First-principles data

Task: estimate the Boltzmann equation in r²SCAN+U+rVV10 result for orthorhombic GeVF8 (space group No. 53) (temperature: 300).
Answer: mean relative phonon linewidth at 300 K (dispersion-corrected r2SCAN+U) 3.1 % and κC/(κP + κC) at T = 300 K (r2SCAN+U phonon BTE) 9.99 %

Q: What does Boltzmann equation in r²SCAN+U+rVV10 give for LiMoOF4 (space group P4/n) (temperature: 300)?
A: The mean relative phonon linewidth at 300 K (dispersion-corrected r2SCAN+U) is 3.2 % and the κC/(κP + κC) at T = 300 K (r2SCAN+U phonon BTE) is 13.89 %.

Task: estimate the Boltzmann equation in r²SCAN+U+rVV10 result for trigonal VF2 (space group No. 164) (temperature: 300).
Answer: mean relative phonon linewidth at 300 K (dispersion-corrected r2SCAN+U) 0.90 % and κC/(κP + κC) at T = 300 K (r2SCAN+U phonon BTE) 0.56 %